Calculated properties

C1 S2 (space group P4_2/mnm, No. 136) by MS2 => calculated smallest direct gap 3.412 eV
Mg3 Se1 Te2 (space group I-4m2, No. 119) by GGA-PBEsol => shear modulus (Hill average) 12.49 GPa, Young's modulus (Hill average) 33.92 GPa, elastic constant C11 61.05 GPa, elastic constant C12 24.86 GPa, elastic constant C13 34.90 GPa
Fe3Al (space group Fm-3m), +1.5% uniaxial strain along [110] by DFT-LDA => net moment 1.28 μB per atom [observed: unstrained Fe3Al (Fm-3m): saturation moment per atom 1.3 μB]
Al1 Cd1 Rh4 Sc2 (space group P4/mmm, No. 123) by vdW-DF3-opt1 => volume 15.4 Å³ per atom
Ag8Al (space group I4/mmm) by EAM (force field) (remark: without LO-TO splitting) => top optical phonon 215 cm⁻¹
Na2H4InO4Cl (space group P4/nmm) by evGW0@PBEsol => calculated band gap 6.51 eV
CoNi5Si6 (space group Pmm2) by PET-OMat-S (machine-learned potential) (remark: without LO-TO splitting) => top optical phonon 416 cm⁻¹
Cr1 Mn3 Ni2 (space group Amm2, No. 38) by r²SCAN+rVV10 => volume 10.5 Å³ per atom
ordered PbS0.25Se0.75 (space group Cmmm, No. 65) by TM (remark: doubtful) => hole mass (harmonic mean over directions) 0.119 m_e
As1 Cl5 (space group C2/m, No. 12), P = 1.5 GPa by r²SCAN+D3(BJ) (remark: doubtful) => hole mass (harmonic mean over directions) 1.368 m_e
Mg4HgPbSe4Te2 (space group Cm), +3% biaxial strain in the (010) plane by GGA-PBEsol => calculated band gap 0.85 eV
Mg2 O3 V1 (space group Immm, No. 71), under uniaxial strain of -1% in the [010] direction by HSE06 hybrid DFT => calculated band gap 3.29 eV
Al9 Cu1 Rh5 (space group R3, No. 146), P = 9 GPa by GGA-PBEsol => volume 14.4 Å³ per atom
Re1 S10 Ta4 (space group Cm, No. 8) by MACE-MPA-0 (machine-learned potential) (remark: doubtful: it includes the strain energy of another functional's geometry) => energy of formation -0.94 eV per atom
Pb3 S6 Te2 Zn5 (space group P3m1, No. 156), constrained to the Cd3Zn5S6Te2 lattice by HSE06 hybrid DFT => mean electron mass 0.61 electron masses
Ba3 Br2 Si1 (space group Immm, No. 71) by PET-MAD-S 1.6 (machine-learned potential) => volume 39.4 Å³ per atom